Simulation summary

compound & space group & system & functional & result \\
\hline
wurtzite aluminum nitride & - & H_i–Ca_Al, charge +1, spin 1/2, about C1 symmetry, nucleus: N with 3 Al at 1.90 to 1.94 Å and 1 Ca at 2.24 Å, with the most spin & DD-PBE0 on HSE06 geometries & ¹⁴N isotropic hyperfine coupling constant 22.3 MHz; nitrogen-14 anisotropic hyperfine parameter (A∥ − a)/2 35.7 MHz; ¹⁴N quadrupole coupling constant e²qQ/h 5.25 MHz; spin density integrated over the atom's Voronoi cell 0.756 electrons \\
wurtzite GaN & P63mc & Rh on Ga's site, charge -1, spin 3/2, about C3v symmetry, nucleus: N with 3 Ga at 1.90 Å and 1 Rh at 2.13 Å, 2.13 Å from the atom with the most spin, mean of 4 alike & HSE06 & ¹⁴N isotropic hyperfine coupling constant 8.03 MHz; nitrogen-14 anisotropic hyperfine parameter (A∥ − a)/2 1.71 MHz; ¹⁴N quadrupole coupling constant e²qQ/h -0.53 MHz; electric field gradient asymmetry parameter 0.14; spin density integrated over the atom's Voronoi cell 0.161 electrons; PAW-sphere s spin population of the atom 0.009 electrons \\
hexagonal boron nitride & - & Si_B–C_N, at the measured lattice, charge +1, spin 1/2, about Cs symmetry, nucleus: N with 2 B at 1.44 to 1.45 Å and 1 Si at 1.67 Å, 2.76 Å from the atom with the most spin, mean of 2 alike & DD-PBE0 on HSE06 geometries & ¹⁴N isotropic hyperfine coupling constant 1.94 MHz; nitrogen-14 anisotropic hyperfine parameter (A∥ − a)/2 1.08 MHz; ¹⁴N quadrupole coupling constant e²qQ/h -1.33 MHz; spin density integrated over the atom's Voronoi cell 0.016 electrons \\